InSbSSe₂ in No. 156, two-dimensional crystal, 1-layer slab by PET-OMat-S+D3(BJ) (machine-learned potential) => formation energy per atom -0.38 eV/atom
CaPb in No. 123, (110)-oriented surface, 20.1 Å thick by PET-OMAD-S (machine-learned potential) => specific surface energy 0.45 J/m²
ZnGa₄As₄S in No. 160, (112̄0)-oriented surface, 7.9 Å thick by r2SCAN meta-GGA => IP 5.35 eV
MoInF₆ in No. 148 by MS1 => maximum atom-resolved spin moment 2.600 Bohr magnetons
La₄RuZn₂ in No. 12 by r2SCAN meta-GGA => a-axis length 11.67 Å, b 5.276 Å, cell parameter along the c axis 7.877 Å, mass density 7.187 g/cm^3, average nearest-neighbor distance 2.770 Å, angle between the a and c axes of the conventional cell 131.4 °
LiSr₃IrO₆ in No. 167 by r2SCAN meta-GGA => a-axis length 9.633 Å, cell parameter along the c axis 11.11 Å
monoclinic Ba₂BiTaO₆, As-for-Bi substitution, substituted fraction x = 1/4 by DFT-LDA (remark: doubtful: it includes the strain energy of another functional's geometry) => energy of substitution 0.69 eV
Hf₂CSe in No. 160, Mo-for-Hf substitution (site 1 of 2), substituted fraction x = 1/14 by SevenNet-0 (machine-learned potential) => energy of substitution 2.03 eV
Sc5Fe2Cu in Fmmm, Au substituting for Cu, 1 in 4 by HISS => DOS near EF (about ±0.4 eV) 0.566 states/eV per atom
In2Al6P5As3 in P3m1, neutral In-on-P antisite (site 5 of 5), 48-atom cell by RS-DDH (remark: doubtful: the moment doesn't fit the electron count, so bands are partly filled on this k-mesh) => theoretical largest energy gap near the Fermi level 0.739 eV, theoretical HOMO-LUMO gap 0.000 eV, net μ_spin per cell 1 Bohr magnetons, maximum atom-resolved spin moment 0.133 Bohr magnetons
MgCd₃STe₃ in No. 156, (112̄0)-oriented surface, 4.5 Å thick by r2SCAN meta-GGA => specific surface energy 0.22 J/m²
Cu₂P in No. 225 by r2SCAN+D3(BJ) => formation energy per atom -0.12 eV/atom